[DFT (r2SCAN)] S diffusion along the coincidence interface of Cu(111) with O-terminated α-quartz SiO2(0001), matched at 4:1 surface cells, rotated by 0°, SiO2 strained by 2.8% and 2.8% (remark: this method missed its lab check; an idealized interface): energy of the substitutional S above the most stable state of S there = 0.00 eV, energy of the pair of substitutional S and a vacancy on Cu sites above the most stable state of S there = 0.00 eV, energy of the S interstitial or interstitialcy above the most stable state of S there = 0.40 eV